First-principles data

When an O atom (bonded to 1 In, 1 Ga and 1 Zn; 3.71 Å from the defect) at an O vacancy holding one H (charge +1; as H on metal; the missing O was bonded to 1 In, 1 Ga and 1 Zn; nearest metals In at 2.1 Å, Zn at 2.4 Å, Ga at 3.3 Å, In at 3.5 Å and Zn at 3.7 Å) in low-density a-InGaZnO4 (ρ = 5.24 g/cm³) is calculated with LAK on r2SCAN geometries (remark: such values missed their lab check; a learned potential made the glass; includes a lasting rearrangement of the glass), the C_Q(¹⁷O) is 5.20 MHz.

When an O atom (bonded to 2 In, 1 Ga and 1 Zn at 1.90 to 2.25 Å) in amorphous In-Ga-Zn-O (In:Ga:Zn = 2:2:1) (defect-free quenched configuration #1) is calculated with HSE06 on r2SCAN geometries (remark: such values missed their lab check; a learned potential made the glass), the C_Q(¹⁷O) is -2.59 MHz.

We ran HSE06 on r2SCAN geometries on an O atom (bonded to 1 In and 2 Ga; 2.76 Å from the defect) at interstitial H (charge -1; as H on metal; nearest metals Ga at 1.5 Å, In at 1.9 Å, In at 3.1 Å, Ga at 3.2 Å and Ga at 3.2 Å) in amorphous In-Ga oxide (In:Ga = 1:1) (remark: such values missed their lab check; a learned potential made the glass; usually not the lowest form at this charge) and found that its C_Q(¹⁷O) is 5.04 MHz.

We ran HSE06 on r2SCAN geometries on an O atom (bonded to 2 In and 2 Zn; 3.97 Å from the defect) at interstitial H (charge +1; as a hydroxyl; nearest metals Ga at 2.4 Å, In at 2.7 Å, Ga at 2.8 Å, In at 2.8 Å and In at 2.8 Å) in amorphous In-Ga-Zn-O (In:Ga:Zn = 4:2:3) (remark: such values missed their lab check; a learned potential made the glass) and found that its C_Q(¹⁷O) is 2.52 MHz.